Computed values

At the rev-vdW-DF2 level, the band of the Si-O stretch of OH bonded to La and Si (mixed with the Si-O stretch of OH bonded to Si; the lower in wavenumber of 2 such; one mode per cell) at the reacting site after the step La-O-H* + HfCl4 → La-O-HfCl3* + HCl (earlier: LaCp3 binds at O-H and loses Cp as CpH, then H2O replaces the grafted group's Cp with OH, releasing CpH (twice)) on α-cristobalite SiO2(101) with 4.9 single silanols per nm² (1.6 nm² cell) (remark: not checked against measurements; the product may have lower forms) shows an IIR per cell (E ⊥ surface) of 53 km/mol.
At the rev-vdW-DF2 level, the band of the scissor of NH2 bonded to Hf (2 modes per cell) at the reacting site after the step N-Hf(NH2)(NEtMe)2* + NH3 → N-Hf(NH2)2(NEtMe)* + HNEtMe (earlier: Hf(NEtMe)4 binds at N-H and loses NEtMe as HNEtMe, then NH3 replaces the grafted group's NEtMe with NH2, releasing HNEtMe) on β-Si3N4(0001) with 6.0 NH2/nm² and 6.0 NH/nm² (1.5 nm² per periodic cell) (remark: not checked against measurements; the product may have lower forms) shows an IIR per cell (E ⊥ surface) of 23 km/mol.
According to GGA-PBEsol, the band of the in-plane vibration of H bonded to three Rh (the higher in wavenumber of 2 such; one mode per cell) at the reacting site before the step Et* + H* → C2H6 (earlier: C2H6 dissociates at a bond to H) on bare Rh(111) surface (1.0 nm² per periodic cell) (remark: not checked against measurements) has an IIR per cell (E ⊥ surface) of 0.0 km/mol.
At the rev-vdW-DF2 level, the band of the in-plane vibration of H bonded to three Ir (the 3rd highest in wavenumber of 3 such; one mode per cell) at the reacting site after the step SiH3* → SiH2* + H* (earlier: SiH4 dissociates at its bond to H) on bare Ir(111) (1.0 nm² cell) (remark: not checked against measurements; one H had left the Si atom beforehand, which the equation doesn't show; the product may have lower forms) shows an IIR per cell (E ⊥ surface) of 0.0 km/mol.
According to r2SCAN+rVV10, the band of the bend of OH bonded to two Hf (the lower in wavenumber of 2 such; 2 modes per cell) at the reacting site before the step O-H* + ZrCl4 → O-ZrCl3* + HCl on HfO2(-111) (monoclinic, hydroxylated, terminal OH 2.3/nm², bridging OH 2.3/nm²) (1.3 nm² per periodic cell) (remark: not checked against measurements) has an IIR per cell (E ⊥ surface) of 60 km/mol.
According to r2SCAN+rVV10, the band of the scissor of BH2 bonded to two Si (one mode per cell) at the reacting site after the step B2H6(g) → BH3* + BH3(g) (at the two atoms of one dimer (bare Si and bare Si)) on H/Si(001)-(2×1) (fully covered apart from the reacting sites) (2.4 nm² per periodic cell) (remark: not checked against measurements; the product may have lower forms) has an IIR per cell (E ⊥ surface) of 13 km/mol.
At the GGA-PBEsol level, the band of the antisymmetric Ti-O stretch of O bonded to three Ru and Ti (mixed with the Ru-O stretch of O bonded to three Ru and Ti; symmetric Ti-N stretch of N bonded to two C and Ti; one mode per cell) at the reacting site after the step Ti(NMe2)4 → Ti(NMe2)3* + NMe2* on Ru(0001) + 1/4 ML O (hcp hollows, 2×2) (1.0 nm² per periodic cell) (remark: not checked against measurements; the product may have lower forms) shows an IIR per cell (E ⊥ surface) of 14 km/mol.
At the r2SCAN+rVV10 level, the band of the antisymmetric C-H stretch of CH3 bonded to N (mixed with the C-H stretch of CH3 bonded to Si; the lower in wavenumber of 2 such; 2 modes per cell) at the reacting site after the step SiMe3(NMe2) → SiMe3* + NMe2* on Ga2O3(010) (β phase, clean surface) (1.4 nm² per periodic cell) (remark: not checked against measurements; the product may have lower forms) shows an IIR per cell (E ⊥ surface) of 10 km/mol.
At the r2SCAN+rVV10 level, the band of the Mo-Ge stretch of Ge bonded to three Ge and Mo (mixed with the motion of the slab's own bonds; one mode per cell) at the reacting site after the step MoO2Cl* → MoO2* + Cl* (earlier: MoO2Cl2 dissociates at its bond to Cl) on Ge(100)-p(2×2) (clean, buckled dimers) (1.3 nm² per periodic cell) (remark: not checked against measurements; the product may have lower forms) shows an IIR per cell (E ⊥ surface) of 0.0 km/mol.
At the r2SCAN+rVV10 level, the band of the antisymmetric C-H stretch of CH3 bonded to Si (2 modes per cell) at the reacting site after the step SiMe3(NMe2) → SiMe3* + NMe2* on bare W(110) (1.1 nm² cell) (remark: not checked against measurements; the product may have lower forms) shows an IIR per cell (E ⊥ surface) of 3.6 km/mol.
At the rev-vdW-DF2 level, the band of the O-H stretch of hydrogen-bonded OH bonded to two Al (the higher in wavenumber of 2 such; one mode per cell) at the reacting site before the step O-H* + O-HfCl3* → (O)2HfCl2* + HCl (earlier: HfCl4 binds at O-H and loses Cl as HCl) on (0001)-oriented α-Al2O3 with a hydroxylated surface (15.3 bridging OH sites/nm²) (1.4 nm² per periodic cell) (remark: not checked against measurements) shows an IIR per cell (E ⊥ surface) of 62 km/mol.
According to GGA-PBEsol, the band of the antisymmetric deformation of CH3 bonded to Al (2 modes per cell) at the reacting site before the step O-AlMe(OiPr)* + H2O → O-Al(OH)(OiPr)* + CH4 (earlier: AlMe2(OiPr) monomer binds at O-H and loses Me as CH4) on InGaZnO4 (amorphous, surface OH: 6.9 nm⁻²) (1.2 nm² per periodic cell) (remark: not checked against measurements; one small patch, and a learned potential made the glass) has an IIR per cell (E ⊥ surface) of 0.0 km/mol.
According to r2SCAN+rVV10, the band of the bend of OH bonded to Hf and La (mixed with the bend of OH bonded to three La; one mode per cell) at the reacting site after the step O-H* + O-HfCl3* → (O)2HfCl2* + HCl (earlier: HfCl4 binds at O-H and loses Cl as HCl) on hydroxylated (0001) surface of hexagonal La2O3 with 10.0 OH groups per square nanometer (1.2 nm² per periodic cell) (remark: not checked against measurements; one of several forms of this termination; the product may have lower forms) has an IIR per cell (E ⊥ surface) of 3.5 km/mol.